Computed values

With transition-state theory on rev-vdW-DF2//r2SCAN+rVV10, we obtain for (1,3-cyclohexadiene)(p-cymene)ruthenium adsorbed on a full inhibitor layer of acetylacetone (enol) (bound by Hacac + NH2* → C5H7O2* + NH3; 3.4 per nm²) on a-Si3N4 slab terminated by NH2 (4.3 nm⁻²) and NH (4.3 nm⁻²) (1.16 nm² cell, gas at 10 Pa) (remark: not checked against measurements; one patch of a glass that a learned potential made; the slab has a lower form; with estimated vibrations) a log10 of the equilibrium fractional coverage by the intact molecule at 250 °C, ignoring reactions of -8.6. With hybrid DFT (HSE06), we obtain for N on O's site next to a vacancy of O in beta-Ga2O3 (C2/m) (charge +2, spin 1/2, on the O site with 4 Ga at a mean 2.01 Å and the O site with 3 Ga at a mean 1.87 Å, about C1 symmetry, nucleus: O with 3 Ga at 1.82 to 1.99 Å, 2.57 Å from the atom with the most spin) an isotropic hyperfine parameter a for ¹⁷O of -37.7 MHz, a uniaxial hyperfine constant b of the oxygen-17 nucleus (A∥ = a + 2b) of -10.2 MHz, an electric quadrupole interaction constant eQV_zz/h of O-17 of 4.31 MHz, a quadrupole asymmetry parameter of 0.36, a net spin within the atom's Voronoi cell of 0.059 electrons and a s contribution to the site's PAW-sphere spin magnetisation of 0.005 electrons. Calculations on wurtzite-type GaN with boron substituted on 8.33% of the cation sites ((0001) film at -1% biaxial strain, one quasi-random Ga44B4N48 cell) with r2SCAN+rVV10 (remark: not checked against measurements) yield an electromechanical coupling coefficient k_t² of 0.4 %. Calculations on the reaction [CH3O3S]* + Mo(CO)6 → [CH3O3S]Mo(CO)5* + CO at a full inhibitor layer of methanesulfonic acid (bound by MeSO3H + OH* → CH3SO3* + H2O; 3.6 per nm²), less one molecule per cell, on a-Al2O3 slab with 7.2 surface OH per nm² (1.11 nm² cell, gas at 10 Pa) with transition-state theory on r2SCAN+rVV10 (remark: not checked against measurements; one patch of a glass that a learned potential made; the slab has a lower form; with estimated vibrations) yield an Arrhenius activation energy at 250 °C, relative to the adsorbed state of 1.48 eV, a log10 of the first-order pre-exponential factor for reaction of the adsorbed species in s⁻¹ at 250 °C of 12.9, a log10[k(250 °C)/s⁻¹] for the adsorbed precursor state reacting of -1.4, a log10 of the reverse rate constant in s⁻¹ at 250 °C of 8.0 and a log10 of the reaction probability at 250 °C of -11.7.